Simulation summary

Compound & Symmetry & Case & Theory & Remark & Work function Φ [eV] \\
\hline
cubic CuCo$_2$Nb(110) & Fm$\bar{3}$m & 4.1 Å film & DFT-r2SCAN & - & 4.36 \\
SrCuAs & - & (11-20) film, about 8 Å thick (on the ordered crystal's own axes), with Sb for the outermost As & DFT-r2SCAN & - & 3.17 \\
cubic V$_4$MgS$_8$(001) & F$\bar{4}$3m & 4.9 Å film & HLE16 & - & 7.35 \\
Pt5In & - & (010) film, about 12 Å thick, with Ag for the outermost Pt & mTASK & - & 3.43 \\
orthorhombic ZrAuInTe$_3$(010) & Cmcm & 22.4 Å film & DFT-r2SCAN & - & 4.10 \\
tetragonal SnAu$_2$Sr$_3$(101) & P4/mmm & 10.8 Å film & DFT-HSE06 & - & 3.06 \\
hexagonal Ni$_6$MgGe$_6$(10$\bar{1}$1) & P6/mmm & 7.6 Å film & DFT-HSE06 & - & 4.68 \\
Ca & - & (0001)-cut slab, about 13 Å thick & DFT-PBEsol & - & 3.10 \\
monoclinic Sn$_4$Ni$_2$Co(110) & C2/m & 7.6 Å film & DFT (LDA) & - & 4.66 \\
Hf2MnRh & P4/mmm & (110) surface, 4.5 Å film & DFT-r2SCAN & doubtful & 4.00 \\
tetragonal InPt$_2$Mg(100) & I4/mmm & 10.4 Å film & r²SCAN+rVV10 & - & 4.25 \\
tetragonal Mo$_2$Ta$_3$(110) & I4/mmm & 6.8 Å film & DFT-PBEsol & - & 4.73 \\
monoclinic SnHfSSe$_3$ & Pm & 2D sheet, 3 layers & DFT (LDA) & - & 6.20 \\
hexagonal HfBaAs$_2$(11$\bar{2}$0) & P6$_3$/mmc & 6.0 Å film & DFT-PBEsol & - & 3.33 \\
YScAuAg & - & (110) film, about 10 Å thick & DFT-HSE06 & - & 3.44 \\
orthorhombic PtScGe(001) & Pnma & 14.8 Å film & DFT (LDA) & - & 3.77 \\
tetragonal CuZrSi$_2$(100) & P4/nmm & 5.5 Å film & DFT-r2SCAN & - & 4.28 \\
monoclinic Mo$_8$WNb$_2$(001) & C2/m & 20.4 Å film & DFT-r2SCAN & - & 3.66 \\
AsS2 & - & neutral As-on-S antisite (next to 1 S) in a sheet, 30-atom cell & DFT-PBEsol & doubtful & 5.36 \\
Sn$_3$Ni$_2$ & - & (0001)-cut slab, about 12 Å thick & HSE12s & doubtful & 3.97 \\
tetragonal CuCo$_4$(101) & I4/m & 8.9 Å film & r²SCAN+rVV10 & - & 4.24 \\
orthorhombic AlAgZr(110) & Cmcm & 9.1 Å film & r²SCAN-L & - & 3.25 \\
RhRu$_5$ & - & (100)-cut slab, about 12 Å thick ({10-11} on the underlying hexagonal axes) & DFT-r2SCAN & - & 5.09 \\
Ni$_2$PtCo$_2$ & - & (001)-cut slab, about 8 Å thick ({110} on the underlying tetragonal axes), with Fe for the outermost Co & DFT-PBEsol & - & 4.01 \\